We ran transition-state theory on rev-vdW-DF2//r2SCAN+rVV10 on the reaction O-W(NtBu)2(NMe2)* → O-WH(NtBu)2* + MeN=CH2 (β-hydride elimination; following O-H* + W(NtBu)2(NMe2)2 → O-W(NtBu)2(NMe2)* + HNMe2; the grafted W is bonded to one O of the surface) on SiO₂(101) (α-cristobalite, 4.9 single silanols/nm²) (calculated in a cell of 1.63 square nanometers) (remark: not checked against measurements) and found that its log10 of the first-order rate constant for barrier crossing in 1/s at 100 °C is -16.1, its log10 of the first-order rate constant for barrier crossing in 1/s at 200 °C is -10.1, its log10 of the first-order rate constant for barrier crossing in 1/s at 300 °C is -6.1 and its log10 of the first-order rate constant for barrier crossing in 1/s at 400 °C is -3.3.
We ran r2SCAN+rVV10 on InMe3 adsorbed on fluorinated α-Al2O3(0001), with 5.1 terminal F and 5.1 bridging F per nm² (coverage 0.73 per nm², reacted: split into InC2H6 (on F) and CH3 (on Al), 1 In-C bond opened) (remark: not checked against measurements; other products may be lower) and found that its energy change on reactive adsorption of the gas-phase molecule (negative if exothermic) is -2.17 eV.
We ran r2SCAN+rVV10 on a Ge atom (in GeH3; bonded to 3 H, and to 3 Co of the surface) of the adsorbed product of the step GeH4 → GeH3* + H* on adsorbate-free Co (0001) facet (at a coverage of 1.19/nm²) (remark: the product may have lower forms) and found that its shortest Ge–H bond length is 1.53 angstrom, its max. Ge-H bond distance is 1.78 angstrom, its minimum Ge–Co bond distance to the substrate is 2.36 angstrom, its maximum Ge–Co bond distance to the substrate is 2.61 angstrom and its vertical position with respect to the top non-H surface atom prior to adsorption is 2.1 angstrom.
We ran r2SCAN+rVV10//rev-vdW-DF2 on Ru(CH2CHCHCH2)(PhEt) adsorbed on Ru(0001) precovered with 5.0 O per nm² (1.59 nm² cell, PhEt: ethylbenzene) (remark: the same calculation in rev-vdW-DF2 missed its lab check on clean surfaces; a pose with a barely broken bond is lower; an adsorbed state may be short-lived; a bond is so stretched that an adsorbate may be little more than its pieces) and found that its weakening of adsorption relative to the clean surface (positive if weaker) is 0.88 eV.
When interstitial O in amorphous InGaZnO4 (cooled at 3 K/ps) (mean over sites) is calculated with r2SCAN (remark: a learned potential made the glass; not checked against measurements; it may sooner change its charge at most sites; a lower hop is often missed), the lowest single-hop barrier (charge 0, the O-O bond passes to another pair of O) is 0.94 eV.
When the aluminum–aluminum complex (Al_Si–Al_Si) in sinoite (disilicon dinitride oxide) (charge 0, spin 1, about C1 symmetry, nucleus: Al with 1 O at 1.68 Å and 3 N at 1.79 to 1.89 Å, part of the defect, 1.86 Å from the atom with the most spin) is calculated with DD-PBE0 on HSE06 geometries, the e²qQ/h of ²⁷Al is -9.74 MHz and the spin density integrated over the atom's Voronoi cell is -0.002 electrons.
We ran PBEsol on an isolated Si adatom on Ir(110) (remark: the same calculation in r2SCAN+rVV10 missed its lab check on barriers) and found that its hopping barrier along the easiest diffusion direction is 0.346 eV and its adatom–substrate atom exchange barrier is 1.135 eV.
We ran HSE06 on r2SCAN geometries on an In atom (bonded to 5 O at 2.06 to 2.29 Å) in a-InGaO (In:Ga = 1:1) (quenched structure 8, no defects) (remark: such values missed their lab check, which had only other elements; a learned potential made the glass) and found that its ¹¹⁵In quadrupolar coupling constant C_Q is -166 MHz.
When Ti on Hf's site next to interstitial H in monoclinic HfO2 (P21/c) (net spin 0 μB at charge -1 and 1 μB at charge -2, in a metastable form at charge -1) is calculated with DD-r2SCAN (remark: one charge is never the lowest (negative U); the pair isn't bound at some charges; the host also self-traps holes; such barriers missed their lab check, and real ones can be far lower), the Eb (Marcus), hole capture, q = -2 is 2.20 eV.
We ran r2SCAN+rVV10 on an MFM capacitor at V = 0 (film: Pca21 HfO₂ (001), both electrodes: Ru (0001)) (8 cation planes thick, hcp Ru strained to fit the film, abrupt single-domain model, polarization counted from cubic fluorite, polarized from bottom to top, with one O moved from the film's outermost layer into the electrode at the bottom interface, one per 79 Å², neutral cell, planes counted from the interface that the polarization points away from) (remark: not checked against measurements; the electrode is strained by up to 6.4%; the moved atom left the layer that it was put in) and found that its average atoms-in-molecules (AIM) charge per cation in cation layer 7 is 2.65 e and its average atoms-in-molecules (AIM) charge per cation in cation layer 8 is 2.41 e.
When Mo((CH3)3CN)2Cl2 adsorbed on Mo(110) precovered with 11.4 Si per nm² (1.75 nm² of surface per periodic cell) is calculated with rev-vdW-DF2 (remark: the surface itself rearranges; an adsorbed state may be short-lived), the nearest-neighbour Mo_ads–Si_surf distance is 2.56 angstrom, the nearest-neighbour N_ads–Si_surf distance is 1.72 angstrom, the nearest-neighbour Cl_ads–Si_surf distance is 2.31 angstrom, the longest C-C bond length in the adsorbate is 1.54 angstrom, the internal Mo-N bond length of the adsorbate is 2.00 angstrom and the maximum C-N bond length within the adsorbate is 1.50 angstrom.
When Zn at the coincidence interface of Mo(110) with bcc Ta(110) (one solute atom per 0.63 nm², matched at 9:8 surface cells, rotated by 19.5°, Ta strained by 1.1% and 1.1%) is calculated with r2SCAN (remark: this method missed its lab check; an idealized interface, with no sites tried inside the Ta; an atom of the conductor has entered the other material), the Rice-Wang ΔW_sep per solute, solute retained on the cleaved Ta surface (< 0 embrittling) is -1.50 eV and the areal change in interface separation energy caused by the solute, solute left on the Ta surface is -0.38 J m-2.
We ran PBEsol on the band of the C-O stretch of CO bonded to Mo (the highest in wavenumber of 3 such; one mode per cell) at the reacting site after the step Mo(CO)6 → Mo(CO)5* + CO* on bare (110)-oriented W (cell covering 1.1 square nanometres) (remark: not checked against measurements; the product may have lower forms) and found that its IR intensity per cell from the dynamic dipole normal to the surface is 610 km/mol.
We ran PBEsol on a single Mg adatom at a close-packed step of Rh(100) (remark: the same calculation in r2SCAN+rVV10 missed its lab check on barriers) and found that its upper-terrace diffusion barrier (hopping) is 0.530 eV, its step-edge diffusion barrier (hopping along the step's foot) is 0.347 eV, its step-descent barrier by hopping, from the upper step edge is 0.919 eV and its ESB for a descending hop (descent transition state relative to terrace transition state) is 0.476 eV.
We ran HSE06 on the oxygen–lithium complex (O_N–Li_Ga) in gallium mononitride (GaN) (charge 0, spin 1/2, about Cs symmetry, nucleus: Li with 2 N at 1.94 Å and 1 O at 2.01 Å, part of the defect, 2.43 Å from the atom with the most spin) and found that its contact hyperfine coupling to the lithium-7 nucleus is -6.21 MHz, its ⁷Li dipolar hyperfine coupling T (A∥ = a_iso + 2T) is 2.56 MHz, its ⁷Li quadrupolar coupling constant CQ is -0.35 MHz, its asymmetry parameter of the electric-field-gradient (EFG) tensor is 0.76, its spin density integrated over the atom's Voronoi cell is 0.022 electrons and its s contribution to the site's PAW-sphere spin magnetisation is -0.001 electrons.
When the etch step (*Si)GeCl3 + Cl(g) → *Si• + GeCl4(g) (Cl• breaking the last Ge-Si back bond, from the Ge side; once the site has reacted with 2 Cl2) on Si₀.₅Ge₀.₅(100)-(2×1) surface, each dimer atom capped by one Cl (initial Ge site coordination: 3 Cl at 2.17/2.17/2.17 Å + 1 Si at 2.52 Å, A_cell = 1.22 nm²) is calculated with r2SCAN+rVV10 (remark: not checked against measurements; includes the strain of a crowded layer; one random arrangement of the alloy; without the halogen atom's spin-orbit coupling), the adsorption energy before reaction (negative if bound) is -0.37 eV and the overall reaction energy, separated reactants to separated products is -3.32 eV.